At the DFT (LDA) level, tetragonal ordered Cd0.5Hg0.5S (100) [P-4m2, No. 115] (10.4 Å thick film) shows an ionization energy of 5.78 eV.

In the lab, SnO2 (tetragonal, P42/mnm) shows a formation enthalpy of -580.7 kJ/mol (298 K). According to DFT-PBEsol, α-PbO2-type SnO2 has a formation energy of -1.73 eV/atom.

At the DFT-PBEsol level, a neutral In-on-Cu antisite defect (site 1 of 4) in trigonal Cu8 In3 Sn1 [P3m1, No. 156] (36-site supercell) shows a density of states within about 0.4 eV of the Fermi level of 0.268 states/eV per atom.

According to DFT-r2SCAN, the neutral In vacancy in As1 In1 (32-site supercell) (remark: doubtful: the moment doesn't fit the electron count, so bands are partly filled on this k-mesh) has a net spin moment of the cell of 0.700 μB and a largest spin moment on one atom of 0.029 μB.

According to mBEEF, Sr incorporated on the K sublattice in cubic K1 La1 O6 Ta2 [Fm-3m, No. 225] (on 1 of 4 sublattice sites) (remark: doubtful: it includes the strain energy of another functional's geometry) has a substitution energy of -0.43 eV.

According to DFT-r2SCAN, hexagonal Ga1 Mg2 [P-62m, No. 189] has a density of states within about 0.4 eV of the Fermi level of 0.299 states/eV per atom.

At the PET-MAD-S 1.6 (machine-learned potential) level, hexagonal C1 Mo2 Si1 [P-6m2, No. 187] shows a formation energy of -0.20 eV/atom.

At the DFT (LDA) level, the (100) surface of TaFeSi [Pnma] (9.2 Å film) (remark: doubtful: the result may owe much to the strain of another method's geometry) shows a net magnetic moment of 0.13 μB/atom.

According to PBEsol+D3(BJ), monoclinic ordered Cd0.2Hg0.2Zn0.6Te (010) [Cm, No. 8] (6.6 Å thick film) has an ionization energy of 5.20 eV.

According to r2SCAN+rVV10, trigonal Fe2 Ni7 (0001) [P-31m, No. 162] (18.1 Å thick film) has a work function of 4.92 eV.

According to DFT-PBEsol, HfPd5In4 [P4/mmm] has a formation energy of -0.57 eV/atom.

At the r2SCAN+rVV10 level, a neutral Co-on-Cu antisite defect in cubic Co7 Cu1 [Fm-3m, No. 225] (32-site supercell) shows a density of states within about 0.4 eV of the Fermi level of 0.828 states/eV per atom, a spin polarisation near the Fermi level of -69.26 %, a net spin moment of the cell of 53.17 μB and a largest spin moment on one atom of 1.929 μB.

At the DFT-HSE06 level, orthorhombic Bi3 Sr2 [Immm, No. 71] shows a calculated band gap of 0.00 eV.

At the vdW-DF3-opt1 level, tetragonal Pt1 Ru1 Sc1 Sn1 [I-4m2, No. 119] (remark: doubtful: it includes the strain energy of another functional's geometry) shows a formation energy of -0.73 eV/atom.

According to DFT-PBEsol, the (10-11) surface of Ta2N [P-31m] (10.0 Å film) has a work function of 3.71 eV.

At the DFT-PBEsol level, orthorhombic Ge2 La1 Ni1 (110) [Pnma, No. 62] (9.0 Å thick film) shows a calculated band gap of 0.00 eV.